Simulation summary

compound & symmetry & method & remark & result & measured \\
\hline
NaEu$_2$InSe$_4$ & Cmmm, No. 65 & r²SCAN+rVV10 & the magnetic order is undecided & largest atomic magnetic moment 6.73 Bohr magnetons; net magnetization 0.75 T; unsigned degree of spin polarisation at E$_F$ 84 %; lowest energy among non-FM spin configurations, referenced to FM 2 meV per magnetic atom & - \\
NaMn$_6$Ge$_6$ & P6/mmm, No. 191 & r2SCAN & the magnetic order is undecided & largest atomic magnetic moment 2.66 Bohr magnetons; net magnetization 0.00 T; unsigned degree of spin polarisation at E$_F$ 0.0 %; lowest energy among non-FM spin configurations, referenced to FM -2 meV per magnetic atom & - \\
Mn$_2$N & P4$_2$/mnm, No. 136 & r2SCAN & - & largest atomic magnetic moment 3.23 Bohr magnetons; net magnetization 0.00 T; unsigned degree of spin polarisation at E$_F$ 0.0 %; lowest energy among non-FM spin configurations, referenced to FM -237 meV per magnetic atom & Mn2N (ξ-Fe2N type, Pbcn): ordered moment 1.4 μB (for Mn, 230 K, neutron diffraction) \\
Zr$_4$RuB$_2$As & I4/mcm, No. 140 & r2SCAN & the magnetic order is undecided & largest atomic magnetic moment 0.37 Bohr magnetons; net magnetization 0.00 T; unsigned degree of spin polarisation at E$_F$ 0.0 %; lowest energy among non-FM spin configurations, referenced to FM -2.9 meV per magnetic atom & - \\
Fe$_5$Si$_3$ & P6$_3$/mcm, No. 193 & r2SCAN & - & largest atomic magnetic moment 2.45 Bohr magnetons; net magnetization 0.00 T; unsigned degree of spin polarisation at E$_F$ 0.0 %; lowest energy among non-FM spin configurations, referenced to FM -11 meV per magnetic atom & ordered moment 1.05 μB (D8_8 (Mn5Si3 type), for Fe, 0 K, 4d site), saturation magnetisation 0.75 T \\
Mn$_2$CrO$_4$ & Imma, No. 74 & r²SCAN+U & - & largest atomic magnetic moment 3.97 Bohr magnetons; net magnetization 0.00 T; lowest energy among non-FM spin configurations, referenced to FM -23 meV per magnetic atom & Mn2CrO4 (spinel): saturation moment per atom 0.154 μB \\
Ba$_2$MnSbO$_6$ & R$\bar{3}$m, No. 166 & r²SCAN+U & - & largest atomic magnetic moment 4.19 Bohr magnetons; net magnetization 0.00 T; lowest energy among non-FM spin configurations, referenced to FM -19 meV per magnetic atom & - \\
BaFeCl$_5$ & C2/c, No. 15 & r2SCAN & - & largest atomic magnetic moment 3.89 Bohr magnetons; net magnetization 0.00 T; lowest energy among non-FM spin configurations, referenced to FM -87 meV per magnetic atom & - \\
MnBeP & Pnma, No. 62 & r2SCAN & - & largest atomic magnetic moment 3.44 Bohr magnetons; net magnetization 0.00 T; unsigned degree of spin polarisation at E$_F$ 0.0 %; lowest energy among non-FM spin configurations, referenced to FM -26 meV per magnetic atom & - \\
V$_3$Co$_2$P & Fd$\bar{3}$m, No. 227 & r2SCAN & - & largest atomic magnetic moment 1.02 Bohr magnetons; net magnetization 0.81 T; unsigned degree of spin polarisation at E$_F$ 95 %; lowest energy among non-FM spin configurations, referenced to FM 20 meV per magnetic atom & - \\
MnAgF3 & Cmcm, orthorhombic & r²SCAN+U & - & largest atomic magnetic moment 4.22 Bohr magnetons; net magnetization 0.00 T; lowest energy among non-FM spin configurations, referenced to FM -9 meV per magnetic atom & - \\
Sc$_2$Sn & Pnma, No. 62 & r2SCAN & the magnetic order is undecided & largest atomic magnetic moment 0.07 Bohr magnetons; net magnetization 0.02 T; unsigned degree of spin polarisation at E$_F$ 42 %; lowest energy among non-FM spin configurations, referenced to FM 0.0 meV per magnetic atom & - \\